First-principles data

r²SCAN run on IrAl6Si2 (No. 157), neutral antisite Ir on the Al sublattice (IrAl) (4-fold site), 27-atom cell finished: mean outward relaxation of the nearest neighbours around the defect = 0.107 angstrom, maximum host-atom displacement = 0.370 angstrom
LDA run on Pt7Ni2, thin (11-20)-oriented layer, about 7 Å thick ({211} on the underlying cubic axes), with Ir for the outermost Pt finished: net magnetic moment μ = 0.20 Bohr magnetons per atom
PBEsol run on SnGe (No. 186), (10-10)-oriented surface, 7.5 Å film, hydrogen-capped finished: electron affinity = 3.72 eV
r²SCAN run on LaBiAl2O6 (R3), neutral O vacancy (site 2 of 2), 40-atom cell, from the pure elements finished: formation energy = 5.33 eV
PBEsol+D3(BJ) run on SnSi7C8 (No. 42), P incorporated on the C sublattice (PC) (site 2 of 4), 12.5% P finished: theoretical width of the largest electronic gap close to E_F = 0.791 eV, theoretical energy separation between the highest filled and lowest empty states = 0.000 eV
SevenNet-l3i5 (machine-learned potential) run on Be2SeTe (No. 122) finished: enthalpy of formation = -0.57 eV/atom
r²SCAN run on Pd4AuSn (No. 12), (110)-oriented surface, 14.2 Å film finished: N(E) within ~0.2 eV of E_F = 0.419 states/eV per atom
r²SCAN run on Ta5W (No. 65) finished: a = 4.635 angstrom, b lattice parameter = 13.99 angstrom, cell length c = 3.265 angstrom
OFR2 run on RuCu3Zn4 (P4/mmm), neutral Ru-on-Zn antisite, 32-atom cell, from the pure elements (remark: doubtful: it includes the strain energy of another functional's geometry) finished: formation energy = 1.00 eV
HSEsol run on Fe4Pd4Ni (No. 139) (remark: doubtful: the run may have ended in a false, metastable or unconverged electronic or spin state) finished: N(E) within ~0.2 eV of E_F = 0.420 states/eV per atom, spin polarization P close to the Fermi level = -45.72 %, largest local spin magnetic moment μ_spin = 3.394 Bohr magnetons
HSE06 run on BaMnS2O8 (No. 150) finished: theoretical width of the largest electronic gap close to E_F = 6.327 eV, theoretical energy separation between the highest filled and lowest empty states = 6.327 eV, largest local spin magnetic moment μ_spin = 4.479 Bohr magnetons
r²SCAN run on NbAsO5 (niobium oxide arsenate) (No. 85), Zr incorporated on the Nb sublattice (ZrNb), 1 in 4 finished: theoretical width of the largest electronic gap close to E_F = 3.404 eV